## amorphous oxide of In and Ga in the atomic ratio 1:2, O atom (bonded to 1 In and 2 Ga; 2.68 Å from the defect) at an O vacancy (charge 0; the missing O was bonded to 3 Ga; nearest metals Ga at 1.5 Å, Ga at 1.6 Å, Ga at 2.6 Å, In at 3.1 Å and Ga at 3.4 Å)
HSE06 on r2SCAN geometries results
remark: such values missed their lab check; a learned potential made the glass
NQCC C_Q for ¹⁷O: 5.59 MHz

## amorphous In-Ga-Zn oxide (In:Ga:Zn = 3:2:1), O atom (bonded to 1 In and 2 Ga at 1.89 to 2.18 Å), defect-free, quenched sample 6
r2SCAN with semicore states results
remark: such values missed their lab check; a learned potential made the glass
NQCC C_Q for ¹⁷O: 4.38 MHz

## amorphous In-Ga-Zn oxide (In:Ga:Zn = 3:1:1), O atom (bonded to 3 In and 1 Zn at 2.02 to 2.15 Å), defect-free, quenched sample 6
LAK on r2SCAN geometries results
remark: such values missed their lab check; a learned potential made the glass
NQCC C_Q for ¹⁷O: -1.58 MHz

## amorphous oxide of Ga and Zn in the atomic ratio 2:1, O atom (bonded to 3 Ga and 1 Zn; 3.16 Å from the defect) at an O vacancy (charge 0; the missing O was bonded to 3 Ga; nearest metals Ga at 1.3 Å, Ga at 1.8 Å, Ga at 2.9 Å, Zn at 3.4 Å and Ga at 3.5 Å)
r²SCAN results
remark: such values missed their lab check; a learned potential made the glass; includes a lasting rearrangement of the glass; the sign means little, as η is near 1
NQCC C_Q for ¹⁷O: -2.63 MHz
quadrupole asymmetry parameter η: 0.96

## amorphous oxide of In and Ga in the atomic ratio 1:5, O atom (bonded to 3 Ga; 2.53 Å from the defect) at an O vacancy holding two H (charge 0; as two H on metals; the missing O was bonded to 3 Ga; nearest metals Ga at 1.9 Å, Ga at 1.9 Å, Ga at 2.1 Å, Ga at 3.1 Å and Ga at 3.6 Å)
r²SCAN results
remark: such values missed their lab check; a learned potential made the glass
NQCC C_Q for ¹⁷O: 5.13 MHz
quadrupole asymmetry parameter η: 0.78

## amorphous In-Ga-Zn oxide (In:Ga:Zn = 2:3:1), O atom (bonded to 2 In and 1 Ga at 1.85 to 2.12 Å), defect-free, quenched sample 4
r2SCAN with semicore states results
remark: such values missed their lab check; a learned potential made the glass
NQCC C_Q for ¹⁷O: 4.50 MHz

## amorphous Ga-Zn oxide (Ga:Zn = 1:1), O atom (bonded to 2 Ga and 2 Zn; 3.23 Å from the defect) at interstitial H (charge -1; as H on metal; nearest metals Zn at 1.6 Å, Zn at 2.2 Å, Zn at 2.4 Å, Zn at 2.8 Å and Ga at 2.8 Å)
LAK on r2SCAN geometries results
remark: such values missed their lab check; a learned potential made the glass; usually not the lowest form at this charge; includes a lasting rearrangement of the glass
NQCC C_Q for ¹⁷O: -1.91 MHz

## amorphous oxide of Ga and Zn in the atomic ratio 5:1, O atom (bonded to 2 Ga and 1 Zn at 1.82 to 1.98 Å), defect-free, melt-quenched sample 8
r2SCAN with semicore states results
remark: such values missed their lab check; a learned potential made the glass
NQCC C_Q for ¹⁷O: 4.69 MHz

## amorphous InGaZnO_x (In/Ga/Zn molar ratio 1/4/1), O atom (bonded to 2 In and 2 Ga at 1.89 to 2.55 Å), defect-free, melt-quenched sample 3
LAK on r2SCAN geometries results
remark: such values missed their lab check; a learned potential made the glass
NQCC C_Q for ¹⁷O: -3.12 MHz

## amorphous oxide of In and Zn in the atomic ratio 5:1, O atom (bonded to 3 In at 2.09 to 2.19 Å) (the lower in coupling of 2 such), defect-free, melt-quenched sample 7
LAK on r2SCAN geometries results
remark: such values missed their lab check; a learned potential made the glass
NQCC C_Q for ¹⁷O: -2.51 MHz

## InGaZnO4 (amorphous, quench rate = 3 K/ps), O atom (bonded to 1 In, 1 Ga and 1 Zn; 2.58 Å from the defect) at interstitial H (charge -1; as H on metal; nearest metals Ga at 1.8 Å, In at 1.9 Å, Ga at 2.6 Å, In at 2.8 Å and Zn at 3.5 Å)
r²SCAN results
remark: such values missed their lab check; a learned potential made the glass; usually not the lowest form at this charge; includes a lasting rearrangement of the glass
NQCC C_Q for ¹⁷O: 4.67 MHz
quadrupole asymmetry parameter η: 0.72

## amorphous In-Ga-Zn oxide (In:Ga:Zn = 1:3:2), O atom (bonded to 2 Ga and 2 Zn; to 2 Ga and 1 Zn without the defect; 3.23 Å from the defect) at an O vacancy holding two H (charge 0; as two H on metals; the missing O was bonded to 1 Ga and 3 Zn; nearest metals Zn at 1.7 Å, Zn at 2.0 Å, Ga at 2.3 Å, Zn at 2.9 Å and Ga at 3.2 Å)
HSE06 on r2SCAN geometries results
remark: such values missed their lab check; a learned potential made the glass
NQCC C_Q for ¹⁷O: 3.76 MHz

## amorphous Ga2O3, O atom (bonded to 3 Ga; 3.43 Å from the defect) at an O vacancy (charge +2; the missing O was bonded to 3 Ga; nearest metals Ga at 1.9 Å, Ga at 1.9 Å, Ga at 2.0 Å, Ga at 3.1 Å and Ga at 3.2 Å)
HSE06 on r2SCAN geometries results
remark: such values missed their lab check; a learned potential made the glass
NQCC C_Q for ¹⁷O: 4.44 MHz

## amorphous oxide of Ga and Zn in the atomic ratio 1:5, O atom (bonded to 2 Ga and 1 Zn at 1.83 to 2.01 Å), defect-free, melt-quenched sample 4
r2SCAN with semicore states results
remark: such values missed their lab check; a learned potential made the glass
NQCC C_Q for ¹⁷O: 5.04 MHz

## amorphous oxide of Ga and Zn in the atomic ratio 1:2, O atom (bonded to 2 Ga and 2 Zn; 3.69 Å from the defect) at interstitial H (charge +1; as a hydroxyl; nearest metals Zn at 2.3 Å, Zn at 2.5 Å, Ga at 2.6 Å, Zn at 2.8 Å and Zn at 2.9 Å)
r²SCAN results
remark: such values missed their lab check; a learned potential made the glass
NQCC C_Q for ¹⁷O: 1.45 MHz
quadrupole asymmetry parameter η: 0.47

## amorphous oxide of In and Ga in the atomic ratio 1:1, O atom (bonded to 1 In and 2 Ga; 3.58 Å from the defect) at an O vacancy (charge +2; the missing O was bonded to 1 In and 2 Ga; nearest metals Ga at 1.8 Å, In at 1.9 Å, Ga at 2.9 Å, Ga at 3.2 Å and In at 3.7 Å)
HSE06 on r2SCAN geometries results
remark: such values missed their lab check; a learned potential made the glass
NQCC C_Q for ¹⁷O: 4.43 MHz

## amorphous InGaZnO_x (In/Ga/Zn molar ratio 1/3/6), O atom (bonded to 1 In and 2 Zn; 3.41 Å from the defect) at interstitial H (charge -1; as a hydroxyl; nearest metals Zn at 2.6 Å, Zn at 2.6 Å, Zn at 2.6 Å, Ga at 2.7 Å and Zn at 2.7 Å)
r²SCAN results
remark: such values missed their lab check; a learned potential made the glass; metals trap two of the electrons, and in HSE06 such forms are almost never as stable as charge +1; includes a lasting rearrangement of the glass
NQCC C_Q for ¹⁷O: -1.82 MHz
quadrupole asymmetry parameter η: 0.54

## amorphous In-Ga-Zn oxide (In:Ga:Zn = 5:1:6), O atom (bonded to 1 In and 3 Zn; 2.90 Å from the defect) at an O vacancy with one H 2.7 Å away (charge -1; as H on metal; the missing O was bonded to 1 In and 3 Zn; the metals nearest to the vacant site are Zn at 1.6 Å, Zn at 1.8 Å, In at 2.0 Å, Zn at 2.2 Å and Zn at 3.1 Å)
r²SCAN results
remark: such values missed their lab check; a learned potential made the glass; it may ionize in a larger cell; metals trap two of the electrons, and in HSE06 such forms are almost never as stable as charge +1
NQCC C_Q for ¹⁷O: -2.78 MHz
quadrupole asymmetry parameter η: 0.43

## amorphous In-Ga-Zn oxide (In:Ga:Zn = 3:1:2), O atom (bonded to 2 In and 1 Ga; 3.22 Å from the defect) at an O vacancy holding two H (charge +2; as one H on metal and a hydroxyl; the missing O was bonded to 1 In and 2 Zn; nearest metals Zn at 1.9 Å, Zn at 2.0 Å, In at 2.1 Å, In at 3.3 Å and Ga at 3.4 Å)
LAK on r2SCAN geometries results
remark: such values missed their lab check; a learned potential made the glass
NQCC C_Q for ¹⁷O: 4.39 MHz

## amorphous oxide of In and Ga in the atomic ratio 3:1, O atom (bonded to 3 In; 3.84 Å from the defect) at an O vacancy with one H 3.2 Å away (charge -1; as H on metal; the missing O was bonded to 4 In; the metals nearest to the vacant site are In at 1.8 Å, In at 1.8 Å, In at 2.4 Å, In at 3.8 Å and In at 3.8 Å)
r²SCAN results
remark: such values missed their lab check; a learned potential made the glass; metals trap two of the electrons, and in HSE06 such forms are almost never as stable as charge +1
NQCC C_Q for ¹⁷O: 4.53 MHz
quadrupole asymmetry parameter η: 0.53

## amorphous oxide of In and Zn in the atomic ratio 1:1, O atom (bonded to 1 In and 2 Zn; 2.52 Å from the defect) at an O vacancy with one H 2.0 Å away (charge -1; as H on metal; the missing O was bonded to 1 In and 3 Zn; the metals nearest to the vacant site are In at 1.6 Å, Zn at 1.9 Å, Zn at 2.1 Å, Zn at 2.6 Å and Zn at 3.3 Å)
r²SCAN results
remark: such values missed their lab check; a learned potential made the glass; it may ionize in a larger cell; metals trap two of the electrons, and in HSE06 such forms are almost never as stable as charge +1
NQCC C_Q for ¹⁷O: 4.57 MHz
quadrupole asymmetry parameter η: 0.87

## amorphous InGaZnO_x (In/Ga/Zn molar ratio 4/1/1), O atom (bonded to 4 In; 3.96 Å from the defect) at an O vacancy with one H 3.7 Å away (charge -1; as H on metal; the missing O was bonded to 4 In; the metals nearest to the vacant site are Ga at 1.7 Å, In at 1.7 Å, In at 1.8 Å, In at 3.2 Å and Zn at 3.6 Å)
LAK on r2SCAN geometries results
remark: such values missed their lab check; a learned potential made the glass; it may ionize in a larger cell; metals trap two of the electrons, and in HSE06 such forms are almost never as stable as charge +1
NQCC C_Q for ¹⁷O: 1.67 MHz

## amorphous InGaZnO_x (In/Ga/Zn molar ratio 2/1/3), O atom (bonded to 2 In and 2 Zn at 1.95 to 2.20 Å), defect-free, melt-quenched sample 6
r2SCAN with semicore states results
remark: such values missed their lab check; a learned potential made the glass
NQCC C_Q for ¹⁷O: 1.52 MHz

## amorphous In-Zn oxide (In:Zn = 1:3), O atom (bonded to 1 In and 2 Zn; 2.47 Å from the defect) at interstitial H (charge -1; as H on metal; nearest metals Zn at 1.6 Å, Zn at 1.7 Å, In at 3.0 Å, Zn at 3.0 Å and In at 3.1 Å)
HSE06 on r2SCAN geometries results
remark: such values missed their lab check; a learned potential made the glass; the structure isn't a minimum in HSE06; usually not the lowest form at this charge
NQCC C_Q for ¹⁷O: 5.57 MHz

## amorphous InGaZnO_x (In/Ga/Zn molar ratio 1/2/1), O atom (bonded to 2 In and 1 Ga; 3.55 Å from the defect) at an O vacancy holding two H (charge 0; as two H on metals; the missing O was bonded to 2 Ga and 1 Zn; nearest metals Zn at 1.7 Å, Ga at 1.9 Å, Ga at 2.1 Å, Ga at 3.1 Å and Zn at 3.3 Å)
HSE06 on r2SCAN geometries results
remark: such values missed their lab check; a learned potential made the glass
NQCC C_Q for ¹⁷O: 4.90 MHz